First-principles data

| compound | space group | case | functional | electronic density of states near the Fermi level (within about 0.4 eV) [states/eV per atom] |
|---|---|---|---|---|
| tetragonal HfSc2Au | P4/mmm, no. 123 | - | BEEF-vdW | 1.149 |
| tetragonal Ti4CO2N | P4/mmm, no. 123 | 1 + 1 superlattice | HSE | 0.388 |
| Mo2NiPt | P2/m | 4 + 4 superlattice | GGA-PBEsol | 0.764 |
| tetragonal ordered ZrNbAl0.5Ga0.5 | P4mm, no. 99 | 1 + 1 superlattice | SG4 | 0.835 |